Computed values

Task: estimate the HSE06 result for interstitial O in amorphous InGaZnO4 (at a site where it rests at charge 0 as a peroxide ion, with O bonded to Ga at 1.91 Å, In at 2.13 Å, and O bonded to In at 2.19 Å, In at 2.33 Å) (remark: a learned potential made the glass; not checked against measurements, and a related check on crystals missed; a single hole may be bound too weakly; one site in one model; includes a lasting rearrangement of the glass).
Answer: effective two-electron correlation energy (U_eff) -0.63 eV

Q: What does TASK give for interstitial C near the interface of SiO2 on 4H-SiC(1-100) (1.1 Å into the amorphous SiO2 from interface 1, bonded to 1 C + 1 O at charge +2, bonded to 1 O + 2 Si at charge -2) (remark: one site in one model; includes a wider rearrangement of the stack; the same calculation in HSE06 missed its lab check)?
A: The effective correlation energy U_eff at charge state 0 is 1.26 eV.